{"compound": "S substitutional at the Pt site of freestanding single-layer 1T-PtS2", "method": "HSE06", "remark": "a charge is only barely stable", "most stable charge with Fermi level in mid gap [e]": 0.00, "highest stable charge [e]": 1, "lowest stable charge [e]": -1}
{"compound": "Cl on Se's site in free-standing monolayer 1T-HfSe2", "method": "dielectric-dependent range-separated hybrid r2SCAN", "most stable charge with Fermi level in mid gap [e]": 1, "highest stable charge [e]": 1, "lowest stable charge [e]": 0.00}
{"compound": "freestanding monolayer 2H-WSe2 with O2 at the Se site", "method": "r2SCAN+rVV10", "most stable charge with Fermi level in mid gap [e]": 0.00}
{"compound": "an adatom of Pt on free-standing monolayer 1T-SnS2", "method": "r2SCAN+rVV10", "most stable charge with Fermi level in mid gap [e]": 0.00}
{"compound": "Zn-for-B substitution in a suspended h-BN monolayer", "method": "r2SCAN+rVV10", "most stable charge with Fermi level in mid gap [e]": -1}
{"compound": "Si-site vacancy in a freestanding two-dimensional MoSi2N4 monolayer", "method": "HSE06", "remark": "a further charge may be stable", "most stable charge with Fermi level in mid gap [e]": -1, "highest stable charge [e]": 0.00, "lowest stable charge [e]": -2}
{"compound": "V_S + V_S (adjacent, same plane) in freestanding 1L WS2 (2H phase)", "method": "r2SCAN+rVV10", "most stable charge with Fermi level in mid gap [e]": 0.00}
{"compound": "vacancy of Sb beside a vacancy of Sb in free-standing monolayer antimonene (buckled honeycomb)", "method": "dielectric-dependent range-separated hybrid r2SCAN", "most stable charge with Fermi level in mid gap [e]": 0.00, "highest stable charge [e]": 0.00, "lowest stable charge [e]": -1}
{"compound": "Ni_Pd in free-standing monolayer penta-PdS2", "method": "rev-vdW-DF2", "most stable charge with Fermi level in mid gap [e]": 0.00}
{"compound": "substitutional Pt on the Te site in freestanding 2H-MoTe2 monolayer", "method": "HSE06", "most stable charge with Fermi level in mid gap [e]": 0.00, "highest stable charge [e]": 0.00, "lowest stable charge [e]": -1}
{"compound": "B substitutional at the S site of freestanding single-layer 1T-HfS2", "method": "HSE06", "remark": "a further charge may be stable", "most stable charge with Fermi level in mid gap [e]": 1, "highest stable charge [e]": 2, "lowest stable charge [e]": 0.00}
{"compound": "atomic gold adsorbed on suspended monolayer 2H-MoS2 subjected to 2% equibiaxial tension", "method": "dielectric-dependent range-separated hybrid r2SCAN", "most stable charge with Fermi level in mid gap [e]": 0.00, "highest stable charge [e]": 1, "lowest stable charge [e]": 0.00}